Formula; Theory; Remark; Result; expt.
Mg₂Sn(110) on a Th₃P₄(110) substrate; r2SCAN+rVV10 with HSE06 band edges; -; "valence band offset ΔE_v (positive if lower in Th₃P₄) 0.84 eV; conduction band offset ΔE_c (positive if lower in Th₃P₄) 0.34 eV"; -
InₓAl₁₋ₓP (x = 0.0625)/GaP heterojunction, coherently strained to (001)-oriented GaP; HSE06 + spin-orbit coupling; -; "conduction band offset ΔE_c (positive if lower in In₀.₀₆₂₅Al₀.₉₃₇₅P) 0.560 eV; valence band offset ΔE_v (positive if lower in GaP) -0.491 eV; calculated E_g(In₀.₀₆₂₅Al₀.₉₃₇₅P) 2.150 eV; calculated E_g(GaP) 2.218 eV"; -
R32 Ni3S2(21-31) on R-3m RbDyS2(10-14); r2SCAN+rVV10 with HSE06 band edges; "this method failed a lab check: a barrier's change between two metals on one substrate; 4f levels left out"; "electron Schottky barrier 2.08 eV; hole Schottky barrier 1.06 eV"; -
MgRh₂O₄(111) contacted by Ti₂AlC(0001); r2SCAN+rVV10 with HSE06 band edges; this method failed a lab check: a barrier's change between two metals on one substrate; "electron Schottky barrier 0.38 eV; hole Schottky barrier 2.73 eV"; -
BeS(110) on a BAs(110) substrate; DFT-HSE06; this method missed its lab check; conduction band offset ΔE_c (positive if lower in BAs) -0.19 eV; -
LaRhO₃(110) covered by Cr₂AlC(0001); r2SCAN+rVV10; this method failed a lab check: work of separation; work of separation (WoS) 2.98 J m-2; -
Ba₂OTe(001) covered by TiSi₂(010) (Cmcm); r2SCAN+rVV10; this method failed a lab check: work of separation; work of separation (WoS) 0.97 J m-2; -
Ir on Si(001); r2SCAN with HSE06 band edges; -; "electron Schottky barrier 0.62 eV; hole Schottky barrier 0.50 eV"; Ir on Si: Schottky barrier for electrons 0.77 eV (300 K, n-type), Schottky barrier for holes 0.25 eV ((001) face, laterally homogeneous, image-force corrected, I/V)
BaWO₄(001) covered by Ho(101̄0); r2SCAN+rVV10; -; "minimum distance across the interface d_min 2.15 angstrom; interface dipole Δ 0.64 eV"; -
MgRh₂O₄(100) covered by Y₂BiO₂(001); r2SCAN+rVV10; -; "minimum distance across the interface d_min 2.20 angstrom; interface dipole Δ -1.20 eV"; -
ZnAl₂O₄(110) on a SnO₂(100) substrate; r2SCAN+rVV10 with HSE06 band edges; -; "valence band offset ΔE_v (positive if lower in SnO₂) 0.74 eV; conduction band offset ΔE_c (positive if lower in SnO₂) 3.93 eV"; -
BaSb₂O₆(101̄2) on a Bi₂TeO₆(010) substrate; r2SCAN+rVV10 with HSE06 band edges; -; "valence band offset ΔE_v (positive if lower in Bi₂TeO₆) -0.84 eV; conduction band offset ΔE_c (positive if lower in Bi₂TeO₆) 1.06 eV"; -